HSE06+D3(BJ)//r2SCAN+rVV10 predicts that a supported Bi cluster (2 atoms) on clean TiO<sub>2</sub>(110) in the rutile structure (lowest-energy isomer identified, without surface reaction) (remark: the same calculation in r2SCAN+rVV10 missed its lab check; depends on the slab's thickness) has a binding energy per atom against isolated adatoms (positive if bound) of 0.75 eV, an energy to detach one atom as an isolated adatom of 1.50 eV and a binding energy per atom against free atoms (positive if bound) of 1.92 eV.
transition-state theory on PBEsol with r2SCAN+rVV10's prefactor predicts that one Co adatom at the A step of Re(0001), the step with a square microfacet (remark: the same calculation in r2SCAN+rVV10 missed its lab check on barriers; functionals disagree on its spin) has a rate per path of hopping along the step's foot (25 °C) of 1e-05 s⁻¹, a rate per path of hopping along the step's foot (100 °C) of 0.038 s⁻¹, a rate per path of hopping along the step's foot (250 °C) of 430 s⁻¹ and a rate per path of hopping along the step's foot (400 °C) of 77000 s⁻¹.
PW6B95-D3(BJ)//ωB97X-D3(BJ) predicts that the protonolysis reaction SnHCl(g) + H<sub>2</sub>(g) → SnH<sub>2</sub>(g) + HCl(g) (remark: the same calculation in ωB97M-V missed its lab check on activation energies; the saddle lies below the separated products) has an activation enthalpy at 298 K (from separated reactants, singlet path) of 107.2 kJ/mol.
DFT (LDA) gives a bilayer van der Waals heterostructure of CdCl<sub>2</sub> on GaSe with parallel AbbA BcA stacking (stacking written from the bottom layer up, anion sites capitalized, lattice mismatch fully accommodated by strain) (remark: not checked against measurements) an interlayer spacing between the facing atomic planes of 3.014 Å, an electrostatic potential step (vacuum above minus below) of 60.4 mV, an interlayer shear mode of rigid layers of 14.5 cm-1 and an interlayer breathing mode of rigid layers of 28.6 cm-1.